DFT results

* In-Ga-Zn oxide (amorphous, 1:2:1 metal atomic ratio), O atom (bonded to 2 Ga and 2 Zn at 1.88 to 2.03 Å), undefected host, quenched structure no. 1: r2SCAN meta-GGA (remark: such values missed their lab check; a learned potential made the glass; the sign means little, as η is near 1) C_Q(¹⁷O) -1.97 MHz, ηQ 0.96
* In-Ga-Zn oxide (amorphous, 5:1:3 metal atomic ratio), In atom (with a share of the trapped electrons; neighbours O at 2.14, 2.18 and 2.20 Å; nearest metal In at 2.84 Å; 4.04 Å from the defect) at interstitial H (charge -1; as a hydroxyl; nearest metals Zn at 2.5 Å, Zn at 2.6 Å, Zn at 2.6 Å, In at 2.9 Å and In at 2.9 Å): HSE06 on r²SCAN geometries (remark: such values missed their lab check, which had only other elements; a learned potential made the glass; metals trap two of the electrons, and in HSE06 such forms are almost never as stable as charge +1; includes a lasting rearrangement of the glass) indium-115 quadrupolar coupling C_Q 335 MHz, ηQ 0.55
* NH2⁺ + TaCl4 + 2e⁻ fragmentation channel of gas-phase TaCl4(NH2) under electron impact: PBE0-D3(BJ)//ωB97X-D3(BJ) (remark: not checked against measurements) thermochemical threshold at 0 K 14.68 eV
* aluminum (space group Fm-3m, no. 225), substitutional-interstitial W-O pair (W on the Al site), supercell of 108 sites, pair distance 4.31 Å, 1 shared host neighbour, O with 4 neighbouring Al: PBEsol on rescaled r²SCAN geometries (remark: not checked against measurements; takes r2SCAN's k-mesh correction, which is too large for this functional; may not be converged with the k-mesh) E_bind (> 0 attractive, < 0 repulsive) 0.083 eV
* In-Ga-Zn oxide (amorphous, 3:1:2 metal atomic ratio), O atom (bonded to 2 In and 1 Ga at 1.99 to 2.32 Å), undefected host, quenched structure no. 2: LAK on r²SCAN geometries (remark: such values missed their lab check; a learned potential made the glass) C_Q(¹⁷O) 4.28 MHz
* Cu (space group Fm-3m), S trapped at a vacancy, vacancies in equilibrium, under 1 bar of S2, if no compound forms: PBEsol on rescaled r²SCAN geometries (remark: not checked against measurements; beyond the dilute limit, so only a formal value) log₁₀ solubility of S (S/host atomic ratio) at 100 °C -1.2
* aqueous half-reaction [Ru(OH)4(H2O)2] + e⁻ ⇌ [Ru(OH)4(H2O)2]⁻: PBE0-D3(BJ)/SMD//B3LYP-D4 with no outer waters and a literature proton hydration energy (remark: the same calculation in ωB97M-V/SMD missed its lab check; the method's mean absolute error on like measurements is 0.38 V) E° vs SHE -0.31 V
* the reaction Ru(tmm)* + O* → Ru(CH2C(CH)CH2)* + OH* on Ru(10-15), tmm: trimethylenemethane: rev-vdW-DF2 (remark: this method puts whole depositions too far uphill) reaction energy at infinite separation of the adsorbed species 0.21 eV
* substitutional nitrogen impurity (N_O) in amorphous In-Ga-Zn-O of composition In:Ga:Zn = 1:1:4, O site originally coordinated by Ga (1.82 Å) and two Zn (1.90 and 1.94 Å): HSE06 (relaxed in HSE06) (remark: a learned potential made the glass; not checked against measurements, and a related check on crystals missed; one site in one model) correlation energy U 0.35 eV
* wet-etch step in which aqueous OH⁻ breaks the Ge-Si bond of the SiGe cluster model Ge(SiH3)3-SiH3, reactants plus 3 explicit H2O, etchant conc. 1 M, direct non-adduct route: PBE0-D3(BJ)/SMD//B3LYP-D4 (remark: this method missed its lab check; the change with temperature is unreliable; ωB97M-V's barriers for Ge and SiGe are far above those from measured etch rates) log10 of the Eyring rate constant per bond (s⁻¹) at 80 °C and 1 M etchant -7.9
* IGZO (space group P2/m, no. 10), Hg on the Ga site, Ga and Zn ordered in rows, charge -1, atom: Ga with 5 O at 1.88 to 1.97 Å, 3.2 Å from the defect: r²SCAN ΔSCF (remark: such values missed their lab check, which had only other elements) Ga 2p core-level binding energy shift from the defect-free crystal -0.63 eV, initial-state Ga 2p binding-energy shift with respect to the pristine crystal -0.61 eV, core-hole screening component of the gallium 2p XPS chemical shift vs. the defect-free crystal -0.02 eV
* subsurface O interstitial in CoSi(100) (Co/Si termination), 1.3 oxygen atoms per nm², in the most stable of the sites lying 2.15 to 4.3 Å under the surface: RPBE on rescaled rev-vdW-DF2 geometries (remark: the same calculation in rev-vdW-DF2 missed its lab check on pure metals; the clean slab may be magnetic) ΔE_abs of O vs. gas-phase H2O − H2 (negative = exothermic) 3.43 eV
* beta-Si3N4 (0001) with 6.0 OH and 6.0 NH groups per nm², reaction Mo(C6H6)2 → Mo(C6H6)* + C6H6, 1.50 nm² supercell: optB88-vdW//r²SCAN+rVV10 (remark: r2SCAN+rVV10 missed its lab check on barriers; a lower path may exist; from a constrained structure, not a true saddle; the slab has a lower form) ETS − EIS, with the adsorbed state as initial state (IS) 2.78 eV
* (411) twin boundary in θ-CuAl2: r2SCAN meta-GGA (remark: not checked against measurements; may include another fault beside the boundary) GBE 0.447 J m⁻², interfacial excess volume per unit area 0.09 angstrom
* amorphous SiO2 surface bearing 4.1 OH groups per nm², RuO4 adsorbed on a full inhibitor layer of 2,2,6,6-tetramethyl-3,5-heptanedione (enol) (bound by Hthd + OH* → C11H19O2* + H2O; 1.4 per nm²), less one molecule per cell,, 1.45 nm² supercell: transition-state theory on r²SCAN+rVV10 (remark: not checked against measurements; one patch of a glass that a learned potential made; the slab has a lower form; with estimated vibrations) molecular desorption activation energy from the local Arrhenius slope at 250 °C 0.50 eV, lg(A/s⁻¹) for desorption of the undissociated molecule, T = 250 °C 15.4, log10[k_des,mol (s⁻¹)] at 150 °C 9.5, log10[k_des,mol (s⁻¹)] at 250 °C 10.6, log10[k_des,mol (s⁻¹)] at 350 °C 11.4
* Ag at the coincidence interface of Cu(111) with Ti(0001), one solute atom per 0.66 nm², matched at 4:3 surface cells, rotated by 30°, Ti strained by -0.6% and -0.6%: DFT (PBEsol) (remark: not checked against measurements; an idealized interface, with no sites tried inside the Ti) energy change on moving the solute from a substitutional site in bulk Cu to the most stable segregation site -0.11 eV